At the PBEsol ΔSCF on r2SCAN+rVV10 geometries level, a C atom (in C9H23HfN3; bonded to H, N and C) of the adsorbed product of the step O-Hf(NEtMe)3* + H → O-Hf(NEtMe)2(NMeCHMe)* + H2 (earlier: Hf(NEtMe)4 binds at O-H and loses NEtMe as HNEtMe) on α-cristobalite SiO$_{2}$ (101) with silanol number α$_{OH}$ = 4.9 nm⁻² (single silanols) (surface coverage 0.61 nm⁻²) (remark: its lab check passed, but had no case like this; the product may have lower forms; about the mean of a spin-split line) shows a C 1s BE (vs. E$_{vac}$ of the adsorbate-free surface, one-point calibration to experiment) of 289.89 eV.